First-principles data

crystal; symmetry; system; lab value; method; result
Cs2PbNp3S8; R3m; -; -; r2SCAN+rVV10; mean atomic volume 33.9 Å3/atom
La₅In₂Ga; Pbam, no. 55; -; -; r2SCAN; "CIELAB lightness 82; a* -1; CIELAB b* 3; chroma C* 3"
SnNb₃Se₆; P6₃22, no. 182; -; -; r2SCAN; DOS-weighted average of E − EF over occupied Se 4p states -3.40 eV
Cs₂AgNp₃S₈; P1, no. 1; 237Np Mössbauer parameters; -; r2SCAN+rVV10; average isomer shift relative to NpAl₂ -8 mm/s
MgNi₂O₄; Cm, no. 8; -; -; r2SCAN+U; "average volume of magnesium atoms by Bader partitioning 5.1 Å³; average volume of nickel atoms by Bader partitioning 7.8 Å³; average volume of oxygen atoms by Bader partitioning 12.2 Å³"
hafnium disulfide (HfS₂); P2₁/m, no. 11; -; "HfS2 (P-3m1): bulk modulus 31.9 GPa; HfS2 (hexagonal, P-3m1): density 6.03 g/cm³ (theoretical density)"; r2SCAN; "shear modulus 43.2 GPa; Young modulus 111 GPa; Poisson ratio 0.28; calculated density 6.68 g/cc; bulk modulus of elasticity 84.3 GPa; Ranganathan–Ostoja-Starzewski anisotropy index 0.79"
Rb(H₂)(SeH); Pmc2₁, no. 26; -; -; r2SCAN with spin–orbit coupling; "valence-band spin splitting 4 meV; energy separation of the spin-split conduction bands 0.00 meV"
AgZn7Ga4; P-3m1; -; -; r2SCAN; "interband part of Im ε(ω) at a photon energy of 3 eV 10; interband part of Im ε(ω) at a photon energy of 5 eV 1.9"
Zn₂MoO₄(TeO₃); P2₁, no. 4; -; -; r2SCAN; elastic constant C46 3.6 GPa
Cs₃Mg₂H₇; I4/mmm, no. 139; -; -; r2SCAN shifted to the HSE06 gap; "n∞ 1.86; electronic contribution to the dielectric constant 3.46; 589 nm refractive index 1.92; static electronic birefringence 0.009; birefringence value (Δn) at λ = 589 nm 0.010; V-number 22"
MnTi₄N₅; I4/m, no. 87; -; -; r2SCAN; "per-atom electron population of the occupied Mn(3d) states 5.3; DOS-weighted average of E − EF over occupied Mn 3d states -3.48 eV; per-atom electron population of the occupied Ti(3d) states 2.4; DOS-weighted average of E − EF over occupied Ti 3d states -4.15 eV; per-atom electron population of the occupied N(2p) states 4.2; DOS-weighted average of E − EF over occupied N 2p states -5.40 eV"
Ba2GaBiO; P21/m; -; -; r2SCAN+rVV10; "average volume of barium atoms by Bader partitioning 29.8 Å³; average volume of gallium atoms by Bader partitioning 27.3 Å³; average volume of bismuth atoms by Bader partitioning 49.4 Å³; average volume of oxygen atoms by Bader partitioning 17.7 Å³"